r2SCAN+rVV10 run on La8GeSb5 [I-4, no. 82] finished: K_0 = 58 GPa
HSE06+D3 run on InGeSe [P-3m1] finished: calculated energy gap = 0.96 eV
DFT-r2SCAN run on Mg2CdAs2 (1 1 2) [I41/acd, no. 142] finished: VBM depth below vacuum = 4.32 eV
SCAN run on Pb6TiO8 [P21/c, no. 14] finished: net magnetization = 0.00 Bohr magnetons per atom
DFT-r2SCAN run on ReSi2 (rhenium disilicide) [I4/mmm, no. 139] finished: modulus of rigidity = 134 GPa, elastic modulus = 340 GPa
r2SCAN+U run on Zn2W3O8 [R3m, no. 160] finished: cell volume per atom = 11.5 Å^3/atom
r2SCAN+U run on Nd3Ni2Ta3O14 [C2] finished: calculated density = 7.76 g/cm³, E_hull (compound itself excluded from the hull) = 59 meV per atom
DFT-PBEsol run on BeMoO4 (beryllium molybdate) [F-43m, no. 216] finished: modulus of rigidity = 27 GPa, elastic modulus = 74 GPa
DFT-r2SCAN run on La4Nb4W5O27 [P4/mmm, no. 123] finished: E_form = -2.84 eV per atom
DFT-r2SCAN run on RbSbSiO5 [Pna21, no. 33] finished: calculated density = 4.52 g/cm³, E_hull (compound itself excluded from the hull) = -59 meV per atom, cohesive energy = 5.06 eV per atom
DFT-PBEsol run on Ca4LaIr [I4/m], wavelength: 633, thickness: 10 finished: average C_abs/V of a small sphere in water (λ = 400–700 nm) = 36.6 μm² per μm³, average C_abs/V of a small sphere in water (λ = 700–1350 nm) = 6.5 μm² per μm³, mean imaginary relative permittivity ε″ due to interband transitions in the 800–2500 nm range = 31.3
DFT-r2SCAN run on KBa11Ru3OsH24O3F [Pm] finished: K_0 = 51 GPa
DFT-HSE06 run on ordered Cs2Si2Te1.5Se3.5 [Cc, no. 9] finished: calculated energy gap = 2.94 eV
DFT-PBEsol run on Ta2MoCN2 [P3m1, no. 156] finished: K_0 = 361 GPa
DFT-r2SCAN run on BeSiSe3 [Cm, no. 8] finished: cell volume per atom = 22.0 Å^3/atom
DFT-r2SCAN run on V2Mo3 (11-20) [R-3m, no. 166] finished: workfunction = 4.61 eV
DD-r2SCANH with spin-orbit coupling run on ordered InAs0.75P0.25 [Pmm2, no. 25] finished: calculated energy gap = 0.61 eV
Boltzmann equation in r2SCAN run on MgPtTeO6 [P42nm, no. 102], temperature: 300 finished: r2SCAN direction-averaged lattice thermal conductivity κ_L at 300 K = 28.8 W m⁻¹ K⁻¹, lattice thermal conductivity along the least conductive direction at 300 K (BTE, r2SCAN) = 25.75 W m⁻¹ K⁻¹, ratio of largest to smallest principal lattice thermal conductivity at 300 K from the phonon Boltzmann equation at the r²SCAN level = 1.36, average phonon linewidth-to-frequency ratio at 300 K from the Boltzmann transport equation with r2SCAN = 0.66 %, r2SCAN BTE coherent share of κ_lat at 300 K = 0.95 %
r2SCAN+U run on orthorhombic lanthanum titanium trioxide [Pnma, no. 62] finished: largest local moment = 0.65 μ_B, magnetization = 0.00 T, lowest energy among non-FM spin configurations, referenced to FM = -7 meV per magnetic atom; vs measured: ordered moment 0.45 μB (for Ti, 10 K, G-type antiferromagnet, powder neutron diffraction); LaTiO3 (phase not stated): saturation moment per atom 0.0014 μB (4.2 K, weak ferromagnet)
DFT-r2SCAN run on β-molybdenum diboride [R-3m, no. 166] finished: calculated density = 7.14 g/cm³, E_hull (compound itself excluded from the hull) = -51 meV per atom, cohesive energy = 6.45 eV per atom, density of states at the Fermi energy = 0.30 per eV per atom; vs measured: density 7.12 g/cm³ (rhomb); MoB2 (hexagonal, P6/mmm): cohesive energy 6.55 eV per atom (atomization energy from thermochemical data at 298 K)
DFT-r2SCAN run on ScSnS3 [R-3, no. 148] finished: modulus of rigidity = 26 GPa, elastic modulus = 65 GPa
DFT-r2SCAN run on Ta2NbRe2 [I4/mmm] finished: cell volume per atom = 16.5 Å^3/atom
DFT-r2SCAN run on YCuS2 [P3m1, no. 156] finished: calculated energy gap = 1.58 eV
Boltzmann transport at a constant relaxation time (r2SCAN's bands fitted to HSE06's, with spin-orbit coupling) run on delafossite CuCoO2 [R-3m, no. 166], temperature: 600, bands: hse06, doping: 21 finished: S (n-type, 10²¹ cm⁻³, 600 K, constant τ) = -140 uV/K, conductivity mass for n-type doping of 10²¹ cm⁻³ at 600 K = 0.87 m₀, complexity factor N_v*K* for n-type doping of 10²¹ carriers/cm³ at 600 K = 5.7, n-type PF_max (600 K, τ = 10 fs) = 63.6 μW/(cm K²), doping-optimised n-type power factor along the most favourable axis at 600 K for a 10 fs scattering time = 68.5 μW/(cm K²), n-type PF_best/PF_worst at 600 K and the optimal doping for the best axis = 1.1